Calculated properties

Formula  Space group  System  Theory  Theoretical VBM–CBM gap [eV]
ordered Ta0.5Nb0.5Re2Mo  P-4m2  -  AM05  0.00
AlO6ScZn3  R3m  at a pressure of 4.5 GPa  evGW0@r2SCAN  4.59
MnPdNi6  P-6m2  -  r2SCAN  0.00
Sr2NbIrO6  Fm-3m  -  r2SCAN  1.78
AuCuSb  F-43m  -  PBEsol  0.00
Ag2CuPS4  C2  -  HSE06  2.41
spinel GeNi2O4  -  -  HSE06  3.89
ordered In0.2Al0.8P0.2Sb0.8  I-4  at a pressure of 1.5 GPa  evGW0@r2SCAN  1.78